Q: What does DFT (PBEsol) give for N substituting for O (next to 1 Cd, 3 Mg and 2 Zn) in Mg2CdZnO4 (C2/m) (12.5% N)?
A: The lattice constant a is 10.29 Å, the b-axis lattice constant is 3.082 Å, the length of lattice vector c is 5.365 Å, the ⟨d⟩ from the doped site to its 6 NNs is 2.178 Å and the atomic volume change ΔΩ/Ω0 is 0.817 %.

Q: What does DFT (r2SCAN) give for Sb at the Si position (Sb_Si) (site 5 of 5) in Si₄C (I4̄m2) (12.5% Sb)?
A: The lattice constant a is 3.599 Å, the length of lattice vector c is 25.97 Å, the ⟨d⟩ from the doped site to its 4 NNs is 2.538 Å and the atomic volume change ΔΩ/Ω0 is 6.866 %.

Task: estimate the DFT (PBEsol) result for C at the N position (C_N) in gallium aluminum nitride (GaAl₃N₄) (P4̄3m) (1 in 16).
Answer: lattice constant a 4.422 Å, ⟨d⟩ from the doped site to its 4 NNs 1.957 Å and atomic volume change ΔΩ/Ω0 1.075 %

Task: estimate the DFT (PBE) result for Al5As3Sb2 (C2).
Answer: lattice constant a 13.22 Å, b-axis lattice constant 5.935 Å and length of lattice vector c 9.356 Å

Task: estimate the DFT (r2SCAN) result for As at the Sb position (As_Sb) (next to 2 Ga and 2 In) in indium gallium antimonide (In₂GaSb₃) (Cm) (1 in 15).
Answer: lattice constant a 7.818 Å, b-axis lattice constant 13.57 Å, length of lattice vector c 4.503 Å, ⟨d⟩ from the doped site to its 4 NNs 2.614 Å and atomic volume change ΔΩ/Ω0 -1.205 %

Task: estimate the DFT (r2SCAN) result for YNi₂B₂C (Fmmm).
Answer: lattice constant a 4.976 Å, b-axis lattice constant 4.979 Å, length of lattice vector c 10.40 Å, D_calc 6.185 g/cm³, average distance from each atom to its closest neighbor 1.854 Å and average distance from Y to its 4 nearest neighbors 2.489 Å

Q: What does DFT (PBEsol) give for brookite TiO₂ (Pbca)?
A: The lattice constant a is 5.115 Å, the b-axis lattice constant is 9.159 Å, the length of lattice vector c is 5.433 Å, the D_calc is 4.169 g/cm³, the average distance from each atom to its closest neighbor is 1.874 Å and the shortest interatomic contact is 1.855 Å.
In experiments on it, a = 9.19 Å (oP24, on the paper's own axes) and the density is 4170 kg/m³, or 4.17 g/cm³ (brookite).

Task: estimate the DFT (PBEsol) result for intermetallic NiCuAl₂ (P4/mmm).
Answer: lattice constant a 2.885 Å and length of lattice vector c 5.887 Å

Task: estimate the DFT (r2SCAN) result for Ta₂MoCN₂ (Pm).
Answer: lattice constant a 5.176 Å, b-axis lattice constant 2.889 Å, length of lattice vector c 5.233 Å, D_calc 12.13 g/cm³, average distance from each atom to its closest neighbor 2.072 Å and average distance from Mo to its 6 nearest neighbors 2.159 Å

Task: estimate the DFT (PBE) result for Ga at the Hg position (Ga_Hg) in Cd₃HgS₂Se₂ (Pm) (1 in 4).
Answer: lattice constant a 7.002 Å, b-axis lattice constant 4.314 Å, length of lattice vector c 7.424 Å, ⟨d⟩ from the doped site to its 4 NNs 2.403 Å and atomic volume change ΔΩ/Ω0 -0.512 %

Task: estimate the DFT (PBE) result for As at the Ge position (As_Ge) (next to 3 Ge and 1 Si) in SiGe (P3m1) (1 in 27).
Answer: lattice constant a 3.981 Å, length of lattice vector c 9.710 Å, ⟨d⟩ from the doped site to its 4 NNs 2.494 Å and atomic volume change ΔΩ/Ω0 0.528 %

Task: estimate the r²SCAN+D3(BJ) result for Bi at the Se position (Bi_Se) (site 1 of 7) in Hf₄Se₇Te (Pm) (7.14% Bi).
Answer: lattice constant a 6.530 Å, b-axis lattice constant 3.767 Å, length of lattice vector c 12.81 Å, ⟨d⟩ from the doped site to its 3 NNs 3.017 Å and atomic volume change ΔΩ/Ω0 1.344 %